{"formula": "CaCdO2", "sg": "R-3m", "xc": "DFT (r2SCAN)", "m_h* along the heaviest direction [mₑ]": 1.68, "vertical energy spacing from the valence band edge to the next band below [eV]": 0.00, "smallest vertical gap to the next band up among states near the conduction band edge [eV]": 4.24, "minimum energy spacing between the highest and second-highest valence bands near the band edge [eV]": 0.00}
{"formula": "SrIn2P2", "sg": "P63/mmc", "xc": "DFT (r2SCAN)", "m_h* along the heaviest direction [mₑ]": 0.61, "vertical energy spacing from the valence band edge to the next band below [eV]": 1.09, "smallest vertical gap to the next band up among states near the conduction band edge [eV]": 0.67, "minimum energy spacing between the highest and second-highest valence bands near the band edge [eV]": 0.97}
{"formula": "Zn2SeCl2", "sg": "P-4m2", "xc": "r²SCAN+rVV10", "remark": "or more", "m_h* along the heaviest direction [mₑ]": 50}
{"formula": "α-PbO2-type GeO2", "xc": "DFT (r2SCAN)", "m_h* along the heaviest direction [mₑ]": 12.691, "vertical energy spacing from the valence band edge to the next band below [eV]": 0.15}